baddeleyite (zirconia), pair made of substitutional magnesium on the zirconium site and substitutional tantalum on the zirconium site, charge -2, spin 1/2, about C1 symmetry, nucleus: Zr with 7 O at 1.98 to 2.37 Å, 3.87 Å from the atom with the most spin by PBEsol on HSE06 geometries (remark: not checked against measurements) -> e²qQ/h (⁹¹Zr) -31.9 MHz
HZO (Pc), pair made of substitutional magnesium on the hafnium site and substitutional yttrium on the hafnium site, polar orthorhombic phase, Hf and Zr in alternate (001) planes, charge 0, spin 1/2, about C1 symmetry, nucleus: Zr with 7 O at 2.05 to 2.27 Å, 2.09 Å from the atom with the most spin by PBEsol on HSE06 geometries (remark: a lower, rearranged state exists) -> e²qQ/h (⁹¹Zr) 26.4 MHz, spin-up minus spin-down electron count in the atom's Voronoi cell -0.011 electrons
ZrSiO4 (I41/amd), N on O's site next to a vacancy of O, charge 0, spin 1/2, about Cs symmetry, nucleus: Zr with 6 O at 2.07 to 2.27 Å and 1 N at 2.12 Å, 3.06 Å from the atom with the most spin by PBEsol on HSE06 geometries (remark: this charge is never the stable one) -> e²qQ/h (⁹¹Zr) -41.5 MHz, spin-up minus spin-down electron count in the atom's Voronoi cell 0.055 electrons